- the reaction SiHCl3* → SiCl3* + H* on Ni/Si-terminated NiSi(111) precovered with 1.9 Me-amd per nm², 1.54 nm² cell, Me-amd: N,N'-dimethylacetamidinate: harmonic transition-state theory on RPBE//rev-vdW-DF2 (remark: the layer rearranges into a higher form than its reference, and a lower one may exist; the search may have missed a lower arrangement of the layer; may be too fast, as any rise to the separated fragments isn't counted; the reactant is unbound in this method, so this means little) decadic logarithm of the forward rate coefficient in s⁻¹ at 200 °C 10.8, decadic logarithm of the forward rate coefficient in s⁻¹ at 300 °C 11.0, decadic logarithm of the forward rate coefficient in s⁻¹ at 400 °C 11.2
- surface reaction CH3C(CH)(O)O_ads → CH3C(C)(O)O_ads + H_ads on single-crystal Ir(100): harmonic transition-state theory on RPBE//rev-vdW-DF2 decadic logarithm of the forward rate coefficient in s⁻¹ at 200 °C 6.9, decadic logarithm of the forward rate coefficient in s⁻¹ at 300 °C 8.1, decadic logarithm of the forward rate coefficient in s⁻¹ at 400 °C 8.9, log10 of the reverse rate constant in s⁻¹ at 300 °C, per site at unit coverages 7.1
- surface reaction NH2N_ads → NH2_ads + N_ads on single-crystal Pt(111): harmonic transition-state theory on rev-vdW-DF2 (remark: this method missed its lab check on barriers) decadic logarithm of the forward rate coefficient in s⁻¹ at 200 °C 2.3, decadic logarithm of the forward rate coefficient in s⁻¹ at 300 °C 4.2, decadic logarithm of the forward rate coefficient in s⁻¹ at 400 °C 5.5, log10 of the reverse rate constant in s⁻¹ at 300 °C, per site at unit coverages 0.0
- the reaction ZrI2* + H* → ZrI* + HI* on Al-terminated D023-ZrAl3(110): harmonic transition-state theory on r2SCAN+rVV10//rev-vdW-DF2 (remark: the same calculation in rev-vdW-DF2 missed its lab check on barriers; the path's real top is probably higher; only an estimate, as no saddle converged) log10(kf/s⁻¹) at 200 °C, per site at unit coverages -9.2, log10(kf/s⁻¹) at 300 °C, per site at unit coverages -5.1, log10(kf/s⁻¹) at 400 °C, per site at unit coverages -2.3, log10 of the reverse rate constant in s⁻¹ at 300 °C, per site at unit coverages 13.1
- reaction Rh(hfac)(CO)2* → Rh(CF3C(O)CC(CF3)O)(CO)2* + H* on Rh(211) precovered with 1.1 hfac per nm², 1.78 nm² cell, hfac: hexafluoroacetylacetonate: harmonic transition-state theory on rev-vdW-DF2 (remark: this method missed its lab check on clean surfaces' barriers; a lower path, on which other bonds change too, may exist; may be too fast, as any rise to the separated fragments isn't counted) decadic logarithm of the forward rate coefficient in s⁻¹ at 200 °C -3.2, decadic logarithm of the forward rate coefficient in s⁻¹ at 300 °C -0.1, decadic logarithm of the forward rate coefficient in s⁻¹ at 400 °C 2.0, log10 of the reactive sticking coefficient at 300 °C, neglecting site blocking by the layer 0.0
- the reaction Ru(OH)* → RuO* + H* on Al/Ru-terminated RuAl(110): harmonic transition-state theory on r2SCAN+rVV10//rev-vdW-DF2 (remark: the same calculation in rev-vdW-DF2 missed its lab check on barriers; the slab's lower magnetic state isn't used) decadic logarithm of the forward rate coefficient in s⁻¹ at 200 °C 1.5, decadic logarithm of the forward rate coefficient in s⁻¹ at 300 °C 3.3, decadic logarithm of the forward rate coefficient in s⁻¹ at 400 °C 4.5, log10 of the reverse rate constant in s⁻¹ at 300 °C, per site at unit coverages 2.8
- surface reaction HCN* → CN* + H* over η2-CuAl(001) (Al/Cu termination, b < c < a setting): harmonic transition-state theory on RPBE//rev-vdW-DF2 decadic logarithm of the forward rate coefficient in s⁻¹ at 200 °C 6.0, decadic logarithm of the forward rate coefficient in s⁻¹ at 300 °C 7.2, decadic logarithm of the forward rate coefficient in s⁻¹ at 400 °C 8.1, log10 of the reverse rate constant in s⁻¹ at 300 °C, per site at unit coverages 5.0, log10 of the reaction probability per incident gas molecule at 300 °C -1.8
- the reaction SiH3N(CH3)2* → N(CH3)2* + SiH3* on Si-terminated Mo3Si(110) precovered with 7.4 Br per nm², 1.35 nm² cell: harmonic transition-state theory on r2SCAN+rVV10//rev-vdW-DF2 (remark: the same calculation in rev-vdW-DF2 missed its lab check on clean surfaces' barriers; may be too fast, as any rise to the separated fragments isn't counted) decadic logarithm of the forward rate coefficient in s⁻¹ at 200 °C -25.8, decadic logarithm of the forward rate coefficient in s⁻¹ at 300 °C -19.7, decadic logarithm of the forward rate coefficient in s⁻¹ at 400 °C -15.4, log10 of the reactive sticking coefficient at 300 °C, neglecting site blocking by the layer -32.4
- dissociation of adsorbed Ti(CH3)Cl into adsorbed TiCl and CH3 on Si/Ti-terminated C54-TiSi2(131) (axis setting a < b < c): harmonic transition-state theory on r2SCAN+rVV10//rev-vdW-DF2 (remark: the same calculation in rev-vdW-DF2 missed its lab check on barriers; the surface itself rearranges) decadic logarithm of the forward rate coefficient in s⁻¹ at 200 °C 1.3, decadic logarithm of the forward rate coefficient in s⁻¹ at 300 °C 3.4, decadic logarithm of the forward rate coefficient in s⁻¹ at 400 °C 4.9, log10 of the reverse rate constant in s⁻¹ at 300 °C, per site at unit coverages 11.3
- the reaction Co(tmeda)* + O* → Co(CH3N(CH3)CH2CHN(CH3)CH3)* + OH* on Co(0001), tmeda: tetramethylethylenediamine: harmonic transition-state theory on RPBE//rev-vdW-DF2 log10(kf/s⁻¹) at 200 °C, per site at unit coverages -6.4, log10(kf/s⁻¹) at 300 °C, per site at unit coverages -3.1, log10(kf/s⁻¹) at 400 °C, per site at unit coverages -0.7, log10 of the reverse rate constant in s⁻¹ at 300 °C, per site at unit coverages 8.2
- elementary step Co(CH3N(CH3)CH2CHN(CH3)CH3)Cl2* ⟶ CoCl2* + CH3N(CH3)CH2CHN(CH3)CH3* on Co/Si-terminated CoSi2(110): harmonic transition-state theory on r2SCAN+rVV10//rev-vdW-DF2 (remark: the same calculation in rev-vdW-DF2 missed its lab check on barriers; the barrier may be too low, as DFT didn't follow the whole path) decadic logarithm of the forward rate coefficient in s⁻¹ at 200 °C 8.9, decadic logarithm of the forward rate coefficient in s⁻¹ at 300 °C 9.7, decadic logarithm of the forward rate coefficient in s⁻¹ at 400 °C 10.2, log10 of the reverse rate constant in s⁻¹ at 300 °C, per site at unit coverages 2.8
- reaction Ni(CH3CH(CH3)NC(CH3)NC(CH3)CH3)(iPr-amd)* → Ni(iPr-amd)* + CH3CH(CH3)NC(CH3)NC(CH3)CH3* on Al-terminated Ni2Al3(10-11), iPr-amd: N,N'-diisopropylacetamidinate: harmonic transition-state theory on rev-vdW-DF2 (remark: this method missed its lab check on barriers; the saddle has no imaginary mode on a rigid slab) decadic logarithm of the forward rate coefficient in s⁻¹ at 200 °C 7.8, decadic logarithm of the forward rate coefficient in s⁻¹ at 300 °C 8.7, decadic logarithm of the forward rate coefficient in s⁻¹ at 400 °C 9.3, log10 of the reverse rate constant in s⁻¹ at 300 °C, per site at unit coverages -4.0
- reaction Ru(CH2CHCHCH2)(PhEt)* → Ru(PhEt)* + CH2CHCHCH2* on Ru(0001) precovered with 7.5 O per nm², 1.59 nm² cell, PhEt: ethylbenzene: harmonic transition-state theory on optB88-vdW//rev-vdW-DF2 (remark: the same calculation in rev-vdW-DF2 missed its lab check on clean surfaces' barriers; an adsorbate's ring lies on the surface, and has nearly left its metal; an adsorbed state may be short-lived; the barrier may be far too high, as the path may not begin at the reactant's lowest pose; DFT didn't follow the whole path; the saddle is mainly another motion than the bond's breaking; may be too fast, as any rise to the separated fragments isn't counted) decadic logarithm of the forward rate coefficient in s⁻¹ at 200 °C -6.8, decadic logarithm of the forward rate coefficient in s⁻¹ at 300 °C -2.9, decadic logarithm of the forward rate coefficient in s⁻¹ at 400 °C -0.2
- the reaction Zn(C2H5)2* → Zn(C2H5)* + C2H5* on Mo(110) precovered with 5.3 I per nm², 1.12 nm² cell: harmonic transition-state theory on rev-vdW-DF2 (remark: this method missed its lab check on clean surfaces' barriers; may be too fast, as any rise to the separated fragments isn't counted) decadic logarithm of the forward rate coefficient in s⁻¹ at 200 °C 11.5, decadic logarithm of the forward rate coefficient in s⁻¹ at 300 °C 11.6, decadic logarithm of the forward rate coefficient in s⁻¹ at 400 °C 11.8, log10 of the reactive sticking coefficient at 300 °C, neglecting site blocking by the layer 0.0
- elementary step CH3* + * → CH2* + H* on Mo5Si3(110) with Si termination: harmonic transition-state theory on optB88-vdW//rev-vdW-DF2 (remark: the same calculation in rev-vdW-DF2 missed its lab check on barriers; the barrier may be too low, as DFT didn't follow the whole path) decadic logarithm of the forward rate coefficient in s⁻¹ at 200 °C 4.4, decadic logarithm of the forward rate coefficient in s⁻¹ at 300 °C 5.9, decadic logarithm of the forward rate coefficient in s⁻¹ at 400 °C 7.0, log10 of the reverse rate constant in s⁻¹ at 300 °C, per site at unit coverages 5.2
- reaction CoCp(CO)2* → Co(cyclo[CCHCHCHCH])(CO)2* + H* on Co/Si-terminated CoSi(100) precovered with 14.1 Si per nm², 1.56 nm² cell: harmonic transition-state theory on rev-vdW-DF2 (remark: this method missed its lab check on clean surfaces' barriers; the surface itself rearranges; the barrier may be too high, as the path starts above the reactants' lowest state; may be too fast, as any rise to the separated fragments isn't counted) decadic logarithm of the forward rate coefficient in s⁻¹ at 200 °C 0.7, decadic logarithm of the forward rate coefficient in s⁻¹ at 300 °C 3.1, decadic logarithm of the forward rate coefficient in s⁻¹ at 400 °C 4.8
- AlCl2I* → AlCl2* + I* on Al/Cu-terminated θ-CuAl2(101): harmonic transition-state theory on optB88-vdW//rev-vdW-DF2 (remark: the same calculation in rev-vdW-DF2 missed its lab check on barriers) decadic logarithm of the forward rate coefficient in s⁻¹ at 200 °C 11.2, decadic logarithm of the forward rate coefficient in s⁻¹ at 300 °C 11.4, decadic logarithm of the forward rate coefficient in s⁻¹ at 400 °C 11.6, log10 of the reverse rate constant in s⁻¹ at 300 °C, per site at unit coverages 10.2, log10 of the reaction probability per incident gas molecule at 300 °C 0.0
- the reaction Al(CH3)2* + WBr5* → Al(CH3)2Br* + WBr4* on W(110): harmonic transition-state theory on rev-vdW-DF2 (remark: this method missed its lab check on barriers; the saddle is mainly another motion than the bond's breaking; a reactant or product has no intact minimum; further bonds break past the saddle) log10(kf/s⁻¹) at 200 °C, per site at unit coverages 10.7, log10(kf/s⁻¹) at 300 °C, per site at unit coverages 10.9, log10(kf/s⁻¹) at 400 °C, per site at unit coverages 11.1
- the reaction Al(CH3)* → Al* + CH3* on Al-terminated γ-TiAl(110) precovered with 11.0 C per nm², 1.37 nm² cell: harmonic transition-state theory on RPBE//rev-vdW-DF2 (remark: the surface itself rearranges; the layer rearranges into a lower form than its reference; the layer has a lower arrangement that the search missed; the saddle has no imaginary mode on a rigid slab; counts from the reactant's rearranged layer; may include a further rebuilding of the surface; may be too fast, as any rise to the separated fragments isn't counted) decadic logarithm of the forward rate coefficient in s⁻¹ at 200 °C -1.2, decadic logarithm of the forward rate coefficient in s⁻¹ at 300 °C 1.1, decadic logarithm of the forward rate coefficient in s⁻¹ at 400 °C 2.7
- the reaction Mo(NH3)Br3* → Mo(HBr)(NH2)Br2* on Mo/N-terminated β-Mo2N(001): harmonic transition-state theory on RPBE//rev-vdW-DF2 (remark: the barrier may be too low, as DFT didn't follow the whole path; the barrier may be far too high, as the path may not begin at the reactant's lowest pose) decadic logarithm of the forward rate coefficient in s⁻¹ at 200 °C -7.5, decadic logarithm of the forward rate coefficient in s⁻¹ at 300 °C -3.9, decadic logarithm of the forward rate coefficient in s⁻¹ at 400 °C -1.3, common logarithm of the rate constant of the back reaction in s⁻¹ at 300 °C 6.7
- the reaction TaHCp2* → TaCp2* + H* on N-terminated ε-TaN(10-11): harmonic transition-state theory on r2SCAN+rVV10//rev-vdW-DF2 (remark: the same calculation in rev-vdW-DF2 missed its lab check on barriers; an adsorbate's ring lies on the surface, and has nearly left its metal) decadic logarithm of the forward rate coefficient in s⁻¹ at 200 °C 8.4, decadic logarithm of the forward rate coefficient in s⁻¹ at 300 °C 9.3, decadic logarithm of the forward rate coefficient in s⁻¹ at 400 °C 9.9
- AlI3* → AlI2* + I* on Al/Ir-terminated IrAl(110) with 2.9 preadsorbed PF3 per nm², 1.02 nm² cell: harmonic transition-state theory on optB88-vdW//rev-vdW-DF2 (remark: the same calculation in rev-vdW-DF2 missed its lab check on clean surfaces' barriers; an adsorbed state may be short-lived; the saddle has no imaginary mode on a rigid slab; the layer rearranges into a higher form than its reference, and a lower one may exist; may be too fast, as any rise to the separated fragments isn't counted) decadic logarithm of the forward rate coefficient in s⁻¹ at 200 °C 11.8, decadic logarithm of the forward rate coefficient in s⁻¹ at 300 °C 11.9, decadic logarithm of the forward rate coefficient in s⁻¹ at 400 °C 12.0
- surface reaction SiH2I2* → SiHI2* + H* on silicon-terminated TaSi2(10-12) precovered with 7.9 CH3O/nm², 1.53 nm² cell: harmonic transition-state theory on optB88-vdW//rev-vdW-DF2 (remark: the same calculation in rev-vdW-DF2 missed its lab check on clean surfaces' barriers; the surface itself rearranges; the layer rearranges into a lower form than its reference; an adsorbed state may be short-lived; it may split as it lands; the layer has a lower arrangement that the search missed; counts from the reactant's rearranged layer; the top may be too high, as its layer is in a higher form than the reactant's; the search may have missed a lower arrangement of the layer; may include a further rebuilding of the surface) decadic logarithm of the forward rate coefficient in s⁻¹ at 200 °C -2.7, decadic logarithm of the forward rate coefficient in s⁻¹ at 300 °C 0.0, decadic logarithm of the forward rate coefficient in s⁻¹ at 400 °C 1.8
- surface reaction SiH3Cl* → SiH3* + Cl* on silicon-terminated NbSi2(10-12) precovered with 7.8 CH3/nm², 1.53 nm² cell: harmonic transition-state theory on rev-vdW-DF2 (remark: this method missed its lab check on clean surfaces' barriers; the surface itself rearranges; the layer rearranges into a higher form than its reference, and a lower one may exist; the barrier may be too high, as the path starts above the reactants' lowest state; may include a further rebuilding of the surface; the barrier may be too low, as DFT didn't follow the whole path) decadic logarithm of the forward rate coefficient in s⁻¹ at 200 °C 4.4, decadic logarithm of the forward rate coefficient in s⁻¹ at 300 °C 5.9, decadic logarithm of the forward rate coefficient in s⁻¹ at 400 °C 6.9, log10 of the reverse rate constant in s⁻¹ at 300 °C, per site at unit coverages 1.5